First-principles data

## non-crystalline In-Zn oxide of metal composition In:Zn = 1:1, O atom (of a hydroxyl; neighbours Zn at 2.04 Å (which has 4 O), In at 2.21 Å (6 O), In at 2.25 Å (6 O); H at 1.008 Å; 1.01 Å from the defect) at interstitial H (charge +1; as a hydroxyl; nearest metals In at 2.3 Å, Zn at 2.5 Å, In at 2.6 Å, In at 2.6 Å and In at 2.9 Å)
HSE06 ΔSCF on r2SCAN geometries results
remark: a learned potential made the glass; without the cell's charged background, about 0.2 eV higher per unit of positive charge
ΔEB(O 1s) with respect to the pristine-film O average: 1.62 eV

## amorphous InGaZnO4 quenched at 270 K/ps, O atom (of a hydroxyl; neighbours Ga at 1.88 Å (which has 4 O), In at 2.24 Å (6 O), Zn at 2.25 Å (5 O); H at 1.001 Å; 1.0 Å from the defect) at interstitial H (charge +1; as a hydroxyl; nearest metals Ga at 2.3 Å, Ga at 2.7 Å, Zn at 2.7 Å, In at 2.8 Å and Zn at 3.0 Å)
r2SCAN ΔSCF results
remark: a learned potential made the glass; without the cell's charged background, about 0.2 eV higher per unit of positive charge
ΔEB(O 1s) with respect to the pristine-film O average: 2.20 eV

## monoclinic gallium oxide, Cd on the Ga site (Cd_Ga), charge -1, on the Ga site with 6 O at 1.94 to 2.07 Å, atom: O with 2 Ga at 1.80 Å and 1 Cd at 2.14 Å, 2.1 Å from the defect
HSE06 ΔSCF on r2SCAN geometries results
remark: such values missed their lab check
ΔEB(O 1s) relative to the same site in the perfect lattice: -0.96 eV
O 1s core-level shift with respect to the site-averaged pristine bulk value: -0.83 eV

## HfO2/SiO2 dielectric stack on the (001) surface of Si0.75Ge0.25 constrained in plane to the Si lattice constant, O atom (bonded to 2 Si at 1.65 to 1.66 Å with an angle of 139°; 2.6 Å from the defect's centre; 2.9 Å into the amorphous SiO2 from the Si0.75Ge0.25/SiO2 interface at the channel's upper face) at an O vacancy (charge 0; 2.2 Å into the amorphous SiO2 from the Si0.75Ge0.25/SiO2 interface at the channel's upper face) in a stack
HSE06 ΔSCF results
remark: atoms' shifts narrowly missed their lab check; one small model of the interface; the alloy is an ordered stand-in
O 1s XPS chemical shift from the mean line inside the amorphous SiO2 on the top face of the channel in the defect-free stack: -0.37 eV

## a-In–Ga–Zn–O with cation ratio In:Ga:Zn = 3:1:1, O atom (neighbours Ga at 1.84 Å (which has 5 O), Zn at 1.97 Å (5 O), In at 2.17 Å (6 O), In at 2.20 Å (4 O); 3.68 Å from the defect) at an O vacancy holding one H (charge -1; as H on metal; the missing O was bonded to 3 In; nearest metals In at 1.8 Å, In at 1.9 Å, In at 2.1 Å, Ga at 3.5 Å and In at 3.7 Å)
r2SCAN ΔSCF results
remark: not checked against measurements; a learned potential made the glass; it may ionize in a larger cell; metals trap two of the electrons, and in HSE06 such forms are almost never as stable as charge +1; without the cell's charged background, about 0.2 eV higher per unit of positive charge
ΔEB(O 1s) with respect to the pristine-film O average: -0.10 eV

## amorphous SiO2 with an amorphous Hf0.5Zr0.5O2 overlayer, mean line of the regular O atoms inside the amorphous SiO2 in a stack
HSE06 ΔSCF results
remark: one small model of the interface; includes this model's interface dipole
O 1s binding energy shift relative to the average inside the amorphous Hf0.5Zr0.5O2: 1.87 eV

## SiO2/Si(001) stack (structure 2), O atom (bonded to 2 Si at 1.66 to 1.69 Å with an angle of 137°; 1.7 Å from the defect's centre; 1.3 Å into the Si from the interface) at a Si dangling bond (backed by two O and one Si) (charge +1; at the interface) in a stack
PBEsol ΔSCF on HSE06 geometries results
remark: atoms' shifts narrowly missed their lab check; one small model of the interface; the defect has rebonded away from its first site; includes this model's interface dipole
O 1s BE shift (reference: mean peak position inside the amorphous SiO2, defect absent): -0.97 eV
initial-state contribution to the O 1s core-level shift relative to the mean line position inside defect-free amorphous SiO2: 0.62 eV
O 1s binding energy shift arising from final-state effects, relative to the average line inside the amorphous SiO2 in the absence of the defect: -1.59 eV

## a-In–Ga–Zn–O with cation ratio In:Ga:Zn = 4:2:3, O atom (neighbours Ga at 1.92 Å (which has 4 O), Zn at 1.96 Å (3 O), Zn at 2.00 Å (4 O), Zn at 2.13 Å (4 O); 2.62 Å from the defect) at an O vacancy holding one H (charge +1; as H on metal; the missing O was bonded to 2 In and 2 Zn; nearest metals In at 2.0 Å, Zn at 2.2 Å, In at 2.3 Å, Zn at 2.6 Å and In at 3.4 Å)
r2SCAN ΔSCF results
remark: not checked against measurements; a learned potential made the glass; without the cell's charged background, about 0.2 eV higher per unit of positive charge
ΔEB(O 1s) with respect to the pristine-film O average: 0.53 eV

## beta-silicon nitride, O–Si defect pair (O_i–Si_N), charge -3, on the N site with 3 Si at 1.73 to 1.74 Å, atom: O with 3 Si at 1.77 to 1.85 Å and 1 N at 2.23 Å, part of the defect
PBEsol ΔSCF on r2SCAN geometries results
remark: such values missed their lab check
O 1s core-level binding energy shift relative to substitutional O on the N site in charge state +1: -5.02 eV

## Si0.5Ge0.5(100)-(2×1) with the dangling bond of every dimer atom saturated by one H, O atom (in C3H7O2; bonded to C, and to Si of the surface) of reacted EtCOOH (turned into C3H7O2 (with H from the slab, on Si)), surface coverage 0.82 nm⁻²
HSE06 ΔSCF on r2SCAN+rVV10 geometries results
remark: not checked against measurements; one random arrangement of the alloy; other products may be lower
core-level O 1s binding-energy shift (relative to O bonded to C in gaseous EtCOOH): -1.71 eV

## amorphous InGaZn4O7 with an amorphous HfO2 overlayer, O atom (bonded to 3 Hf at 2.05 to 2.43 Å; 4.3 Å into the amorphous HfO2 from the interface) in a stack
HSE06 ΔSCF results
remark: atoms' shifts narrowly missed their lab check; one small model of the interface; includes this model's interface dipole
O 1s binding energy shift relative to the average inside the amorphous InGaZn4O7: -0.93 eV

## bixbyite indium oxide, oxygen divacancy (v_O–v_O), charge +2, atom: O with 4 In at 2.14 to 2.24 Å, 2.7 Å from the defect
PBEsol ΔSCF on r2SCAN geometries results
remark: such values missed their lab check
O 1s BE shift vs. pristine crystal: 0.92 eV